Calculated properties

In$_{3}$BN$_{4}$ (P$\bar{4}$3m, cubic) by DFT (r2SCAN) -> cell parameter a 4.641 angstrom, D$_{calc}$ 6.832 g/cm3, avg. NN distance r$_{NN}$ 1.836 angstrom
ordered Sc$_{0.5}$Al$_{0.5}$N (P3m1, trigonal), -1.6% biaxial strain in the (0001) plane by DFT (r2SCAN) -> cell parameter a 3.252 angstrom, c 10.64 angstrom, D$_{calc}$ 3.406 g/cm3, avg. NN distance r$_{NN}$ 1.947 angstrom, shortest Sc–neighbor distance in the first coordination shell 2.018 angstrom, d$_{max}$ from Sc to its first coordination shell 2.156 angstrom
Al$_{3}$PtRhRu (Amm2, orthorhombic), +1.5% biaxial strain in the (001) plane by DFT (r2SCAN) -> cell parameter a 3.131 angstrom, unit cell dimension b 4.241 angstrom, c 12.41 angstrom, D$_{calc}$ 9.674 g/cm3, avg. NN distance r$_{NN}$ 2.579 angstrom, shortest Rh–neighbor distance in the first coordination shell 2.574 angstrom
Al$_{2}$Sr$_{3}$As$_{4}$ (C2/c, monoclinic) by DFT (r2SCAN) -> cell parameter a 13.55 angstrom, unit cell dimension b 10.47 angstrom, c 6.852 angstrom, D$_{calc}$ 4.213 g/cm3, avg. NN distance r$_{NN}$ 2.679 angstrom, conventional-cell β 90.65 ° [expt.: density 4.259 g/cm³ (monoclinic, 200 K, from X-ray cell)]
rutile stannic oxide by DFT (r2SCAN) -> cell parameter a 4.760 angstrom, c 3.201 angstrom, D$_{calc}$ 6.902 g/cm3, avg. NN distance r$_{NN}$ 2.059 angstrom, mean separation ⟨d⟩ between tin and its 6 closest neighbors 2.064 angstrom [expt.: a = 4.73, c = 3.18 Å (cassiterite), density 7 g/cm³ (288 to 298 K)]
NbTa$_{2}$Si$_{2}$ (P4/mbm, tetragonal) by DFT-PBEsol -> cell parameter a 6.679 angstrom, c 3.479 angstrom, D$_{calc}$ 10.93 g/cm3, avg. NN distance r$_{NN}$ 2.528 angstrom
Ga$_{2}$Cu$_{2}$ScY (P$\bar{3}$m1, trigonal), at 3 GPa by DFT (r2SCAN) -> cell parameter a 4.225 angstrom, c 6.695 angstrom, D$_{calc}$ 6.425 g/cm3, avg. NN distance r$_{NN}$ 2.610 angstrom, shortest Ga–neighbor distance in the first coordination shell 2.440 angstrom, d$_{max}$ from Ga to its first coordination shell 2.440 angstrom
Cu$_{2}$BaO$_{3}$ (Cmmm, orthorhombic) by DFT (r2SCAN) -> cell parameter a 3.983 angstrom, unit cell dimension b 11.53 angstrom, c 3.899 angstrom, D$_{calc}$ 5.793 g/cm3, avg. NN distance r$_{NN}$ 2.026 angstrom
KRb3Sr4Bi4 (I4mm) by hybrid DFT (HSE06) -> cell parameter a 8.104 angstrom, c 17.46 angstrom, D$_{calc}$ 4.292 g/cm3, avg. NN distance r$_{NN}$ 3.480 angstrom, shortest Sr–neighbor distance in the first coordination shell 3.377 angstrom, d$_{max}$ from Sr to its first coordination shell 3.399 angstrom
In$_{2}$Tl$_{3}$Cl$_{2}$Br$_{3}$ (Cm, monoclinic), +1.2% biaxial strain in the (001) plane by hybrid DFT (HSE06) -> cell parameter a 15.76 angstrom, unit cell dimension b 4.752 angstrom, c 11.33 angstrom, D$_{calc}$ 5.184 g/cm3, avg. NN distance r$_{NN}$ 3.281 angstrom, shortest In–neighbor distance in the first coordination shell 3.245 angstrom
LiIBr2 (No. 194), -1% uniaxial strain along [1-100] by DFT (r2SCAN) -> cell parameter a 4.197 angstrom, c 16.33 angstrom, D$_{calc}$ 3.889 g/cm3, avg. NN distance r$_{NN}$ 2.737 angstrom, shortest Br–neighbor distance in the first coordination shell 2.725 angstrom, d$_{max}$ from Br to its first coordination shell 2.792 angstrom
Tl2HSBr (P21/m), +1% uniaxial strain along [100] by DFT (r2SCAN) -> cell parameter a 6.676 angstrom, unit cell dimension b 4.643 angstrom, c 9.418 angstrom, D$_{calc}$ 6.347 g/cm3, avg. NN distance r$_{NN}$ 2.397 angstrom, shortest Tl–neighbor distance in the first coordination shell 3.089 angstrom
CaCd2Zn2Te5 (R3m) by hybrid DFT (HSE06) -> cell parameter a 4.552 angstrom, c 57.36 angstrom, D$_{calc}$ 5.002 g/cm3, avg. NN distance r$_{NN}$ 2.756 angstrom, shortest Ca–neighbor distance in the first coordination shell 2.973 angstrom, d$_{max}$ from Ca to its first coordination shell 3.113 angstrom
Fr2MnCl6 (Fm-3m) by DFT (r2SCAN) -> cell parameter a 10.47 angstrom, D$_{calc}$ 4.134 g/cm3, avg. NN distance r$_{NN}$ 2.605 angstrom, mean Cl NN distance 2.288 angstrom
Ni$_{2}$Fe$_{3}$ (C2/m, monoclinic) by DFT-PBEsol -> cell parameter a 11.47 angstrom, unit cell dimension b 3.982 angstrom, c 2.421 angstrom, D$_{calc}$ 8.681 g/cm3, avg. NN distance r$_{NN}$ 2.398 angstrom, conventional-cell β 99.70 °
zircon-type ZrSiO$_{4}$ by DFT (r2SCAN) -> cell parameter a 6.623 angstrom, c 5.996 angstrom, D$_{calc}$ 4.629 g/cm3, avg. NN distance r$_{NN}$ 1.710 angstrom, mean separation ⟨d⟩ between zirconium and its 8 closest neighbors 2.206 angstrom [expt.: a = 6.604, c = 6.006 Å (zircon, natural, annealed 1 h at 1100 C in borate flux, X-ray powder diffraction), density 4.68 g/cm³ (zircon (high))]